Zn₄AuBa₂Ge₃ in P4̄m2 | r2SCAN | E_f: -0.5 eV atom⁻¹
ZnCuCaGe₂ in I4̄m2 | r2SCAN | d_NN(Ge–Ge): 2.47 Å | shortest Cu–Ge bond length: 2.50 Å | shortest Zn–Ge bond length: 2.50 Å | shortest Ca–Ge bond length: 3.17 Å
GdGeSbO₆ in P312 | r2SCAN shifted to the HSE06 gap | direct optical absorption onset E_onset at 1 μm⁻¹: 5.77 eV | calculated absorption onset energy minus bandgap: 0.34 eV | direct optical absorption onset E_onset at 10 μm⁻¹: 6.25 eV | α_dir(589 nm): 0.00 per μm | ideal PCE at 0.5 μm absorber thickness (direct transitions only): 0.0 %
CuCa₂F₆ in Cmce | r2SCAN | elastic stiffness C11: 178 GPa | elastic stiffness C12: 55.4 GPa | elastic stiffness C13: 55.4 GPa | elastic stiffness C22: 137 GPa | elastic stiffness C23: 53.0 GPa | elastic stiffness C33: 139 GPa